Q: What does r²SCAN give for CaIBr (space group No. 87)?
A: The volume is 41.8 Å³ per atom.

Task: estimate the r2SCAN+rVV10 result for InHfSe<sub>3</sub> (space group No. 164).
Answer: density 6.58 g/cm³, energy above competing phases 24 meV/atom and cohesive energy 4.65 eV/atom

Task: estimate the r²SCAN result for GdOF (space group No. 176).
Answer: volume 17.1 Å³ per atom

Q: What does r²SCAN give for Mg<sub>2</sub>HgF<sub>6</sub> (space group No. 62)?
A: The computed band gap is 3.86 eV.

Task: estimate the r²SCAN result for IrSiP<sub>3</sub>H<sub>4</sub> (space group No. 8).
Answer: energy of formation -0.29 eV per atom

Task: estimate the r²SCAN result for Na5TlIn2Ga2 (space group I-4).
Answer: density 4.80 g/cm³, energy above competing phases 83 meV/atom, cohesive energy 1.92 eV/atom and states at Fermi level 0.26 per eV per atom

Task: estimate the r²SCAN result for LuRhIn<sub>5</sub> (space group No. 123).
Answer: shear modulus 36.1 GPa and Young's modulus 94 GPa

Task: estimate the r²SCAN result for Sr2Ca2Fe4O9 (space group I4/mmm).
Answer: largest atomic moment 3.50 μB, magnetisation 0.00 T and lead of parallel spins over the best other order -133.5 meV per magnetic atom